{"compound": "a-SiO2 surface terminated by 4.1 Si-CH3 nm⁻²", "system": "reaction aniline → NHPh* + H* (by N-H scission, opening one of the surface's Si-O bonds), 1.45 nm² supercell", "method": "r2SCAN+rVV10", "remark": "this method missed its lab check on barriers; may include the release of crowding strain; one patch of a glass that a learned potential made; the saddle covers only part of the step; the slab may have a lower form", "activation barrier (from the adsorbed state) [eV]": 1.28, "transition-state energy (relative to the separated reactants) [eV]": 0.45}
{"compound": "clean strained Si(001)-(2×1), ε_∥ = +1.5%", "system": "reaction PH3(g) → PH2* + H* (dissociative adsorption) at the two atoms of one dimer (bare Si and bare Si), 2.44 nm² surface cell", "method": "HSE06-D3(BJ)//r2SCAN+rVV10", "remark": "r2SCAN+rVV10 missed its lab check on barriers", "activation barrier (from the adsorbed state) [eV]": 0.75, "transition-state energy (relative to the separated reactants) [eV]": -0.66, "reverse barrier [eV]": 1.79}
{"compound": "adsorbate-free Ge(100) with p(2×2) dimer buckling", "system": "reaction PCl3 → PCl2* + Cl*, 1.28 nm² supercell", "method": "rev-vdW-DF2//r2SCAN+rVV10", "remark": "r2SCAN+rVV10 missed its lab check on barriers; a lower path may exist", "activation barrier (from the adsorbed state) [eV]": 0.18, "transition-state energy (relative to the separated reactants) [eV]": -0.53}
{"compound": "stepped Si(001)-(2×1) with rebonded SB steps, H-terminated except at the reaction site", "system": "reaction SiH2Cl2(g) → SiH2Cl* + Cl* (dissociative adsorption) at two neighbouring rebonded atoms at a step's foot (bare Ge and bare Ge), 4.73 nm² surface cell", "method": "r2SCAN+rVV10", "remark": "this method missed its lab check on barriers", "activation barrier (from the adsorbed state) [eV]": 0.16, "transition-state energy (relative to the separated reactants) [eV]": -0.26, "reverse barrier [eV]": 1.61}
{"compound": "clean Si(001)-2×1, with its top layer of As", "system": "reaction P (adatom) + As (top layer) → P (top layer) + As (adatom) (an adatom's exchange into the top layer), 2.36 nm² cell", "method": "r2SCAN+rVV10", "remark": "not checked against measurements", "activation barrier [eV]": 0.85, "reverse barrier [eV]": 0.09}
{"compound": "a-HfO2 surface, no adsorbates", "system": "ligand transfer O* + Hhfac → O-H* + hfac*, which hands hfac to a top Hf atom (originally bonded to 5 O), 1.19 nm² surface cell", "method": "r2SCAN+rVV10", "remark": "not checked against measurements; a higher saddle may lie on the way; no saddle was found; one patch of a glass that a learned potential made; the barrier from the intact adsorbed state is unknown", "activation barrier (from the start of the path) [eV]": 0.00}
{"compound": "amorphous Al2O3 bearing 7.2 fluorine atoms per square nanometer", "system": "reaction F* + RuO4 → RuO4F* (bound by one of its O in the place of that F), 1.11 nm² supercell", "method": "optB88-vdW//r2SCAN+rVV10", "remark": "r2SCAN+rVV10 missed its lab check on barriers; one patch of a glass that a learned potential made; the slab has a lower form", "activation barrier (from the adsorbed state) [eV]": 1.05, "transition-state energy (relative to the separated reactants) [eV]": 0.15}
{"compound": "clean (111) facet of Cu", "system": "reaction BuPO3H2 → O2P(OH)Bu* + H* (by O-H scission; BuPO3H2 = butylphosphonic acid), 1.48 nm² supercell", "method": "rev-vdW-DF2//r2SCAN+rVV10", "remark": "r2SCAN+rVV10 missed its lab check on barriers", "activation barrier (from the adsorbed state) [eV]": 0.70, "transition-state energy (relative to the separated reactants) [eV]": -0.33}
{"compound": "amorphous WO3, OH coverage 4.1 nm⁻² (native WOx model)", "system": "reaction Ru(EtCp)2 → C14H17Ru* + H* (by C-H scission; Ru(EtCp)2 = bis(ethylcyclopentadienyl)ruthenium), 1.46 nm² supercell", "method": "r2SCAN+rVV10", "remark": "this method missed its lab check on barriers; a higher saddle may lie on the way; an unconfirmed saddle; one patch of a glass that a learned potential made", "activation barrier (from the adsorbed state) [eV]": 1.69, "transition-state energy (relative to the separated reactants) [eV]": 0.52}
{"compound": "unpassivated Ir(111) surface", "system": "reaction F* + SiF3* → SiF4 (ligand's removal by a reducing agent's fragment; following SiF4 → SiF3* + F*; the grafted Si is bonded to one Ir of the surface), 1.02 nm² surface cell", "method": "r2SCAN+rVV10", "remark": "not checked against measurements", "activation barrier [eV]": 0.39, "reverse barrier (from the adsorbed products) [eV]": 0.97}
{"compound": "(0001) surface of ruthenium carrying 1.0 Cl per nm² on the terrace", "system": "etch step *RuOCl + *Cl → RuOCl2(g) (the Ru is an adatom, and takes Cl from the terrace), 1.01 nm² surface cell", "method": "r2SCAN+rVV10", "remark": "not checked against measurements; a higher saddle may lie on the way", "activation barrier [eV]": 1.47, "reverse barrier (from the adsorbed products) [eV]": 0.55}
{"compound": "OH/NH-terminated β-Si3N4(0001) (6.0 OH/nm², 6.0 NH/nm²)", "system": "etch step (*N)SiF3 + HF(g) + H2O(g) → *NH + H2O(g) + SiF4(g) (HF breaking the last Si-N back bond, with H2O as the proton's relay; once the site has reacted with 2 HF), 1.50 nm² surface cell", "method": "HSE06-D3(BJ)//r2SCAN+rVV10", "remark": "r2SCAN+rVV10 missed its lab check on barriers; the surface is metastable, as it has a lower form", "activation barrier (from the adsorbed state) [eV]": 1.41, "transition-state energy (relative to the separated reactants) [eV]": 0.23, "reverse barrier (from the adsorbed products) [eV]": 1.87}
{"compound": "otherwise clean Si(001)-2×1 in which one Ga atom sits in the nearest like top site that has no bond to the site", "system": "reaction Cl* + H* → HCl(g) (recombinative desorption) at neighbouring atoms of two dimers in one row (Si-Cl and Si-H), 2.36 nm² surface cell", "method": "HSE06-D3(BJ)//r2SCAN+rVV10", "remark": "r2SCAN+rVV10 missed its lab check on barriers; the saddle may be that of another motion", "activation barrier [eV]": 2.39, "reverse barrier (from the adsorbed products) [eV]": 0.13, "overall barrier (largest rise from any state to a later one, desorption included) [eV]": 2.70}
{"compound": "unpassivated clean InAs(110) surface", "system": "reaction Ga(CH3)3(g) → Ga(CH3)2* + CH3* (dissociative adsorption; Ga(CH3)2 goes to the As atom and CH3 to the In atom) at two bonded surface atoms (bare In and bare As), 1.57 nm² surface cell", "method": "rev-vdW-DF2//r2SCAN+rVV10", "remark": "r2SCAN+rVV10 missed its lab check on barriers", "activation barrier (from the adsorbed state) [eV]": 0.43, "transition-state energy (relative to the separated reactants) [eV]": -0.38, "reverse barrier [eV]": 0.52, "overall barrier (largest rise from any state to a later one) [eV]": 0.43}
{"compound": "amorphous Ta2O5 with 4.7×10¹⁴ OH/cm²", "system": "reaction [C5H7O2]* + Ru(EtCp)2 → EtCp* + [C5H7O2]Ru(EtCp)* (Ru(EtCp)2 = bis(ethylcyclopentadienyl)ruthenium) at a full inhibitor layer of acetylacetone (enol) (bound by Hacac + OH* → C5H7O2* + H2O; 3.1 per nm²), 1.27 nm² supercell", "method": "optB88-vdW//r2SCAN+rVV10", "remark": "not checked against measurements; a higher saddle may lie on the way; crowded by its periodic images; from a constrained structure, not a true saddle; one patch of a glass that a learned potential made; the constraint may raise the top; the slab has a lower form", "activation barrier (from the adsorbed state) [eV]": 4.32}
{"compound": "a-InGaZnO4 surface, OH coverage 6.9 nm⁻²", "system": "reaction O-H* + O-AlMe(OiPr)* → (O)2Al(OiPr)* + CH4 (later ligand exchange; following O-H* + AlMe2(OiPr) → O-AlMe(OiPr)* + CH4; the grafted Al is bonded to two O of the surface), 1.16 nm² surface cell", "method": "r2SCAN+rVV10", "remark": "this method missed its lab check on barriers; one patch of a glass that a learned potential made", "activation barrier [eV]": 2.15, "reverse barrier (from an intermediate) [eV]": 1.95}